1. F8 In1 Pd2 [No. 12]: r²SCAN+rVV10 (remark: metallic, and in good metals electrons carry most of the heat) bulk over shear modulus 2.76, longitudinal sound speed 3.91 km/s, transverse sound speed 1.93 km/s, mean sound speed 2.17 km/s, Debye temperature 273 K, minimum lattice thermal conductivity 0.77 W/(m K)
2. orthorhombic calcium hafnate [No. 62]: r²SCAN hole mass (along b) 0.71 m_e, hole mass (along c) 3.1 m_e, hole mass (along a) 3.6 m_e
3. Mg1 Ru4 V3 [No. 123]: r²SCAN interband ε2 (0.5 eV) 47, interband ε2 (0.75 eV) 43, interband ε2 (1 eV) 38, interband ε2 (1.25 eV) 32, interband ε2 (1.5 eV) 38, interband ε2 (2 eV) 50
4. Rh4 Sc1 Y1 [No. 216]: r²SCAN volume 16.9 Å³ per atom
5. strontium manganite [No. 15]: r²SCAN mean field temperature 568 K, Curie Weiss temperature -526 K, magnon bandwidth 108 meV, fastest magnon speed 39 km/s, slowest magnon speed 4.5 km/s
6. Ba1 S3 Si1 [No. 15]: HSE theoretical band gap 3.83 eV
7. Mg1 Mn2 O12 Sb4 [No. 1]: r²SCAN+U bulk over shear modulus 2.86, longitudinal sound speed 5.19 km/s, transverse sound speed 2.54 km/s, mean sound speed 2.85 km/s, Debye temperature 360 K, minimum lattice thermal conductivity 1.0 W/(m K)
8. Fe1 In1 N1 Ni2 [No. 123]: r²SCAN resistivity times mean free path along worst axis 29.8 ×10⁻¹⁶ Ω m², spin polarisation of current 14 %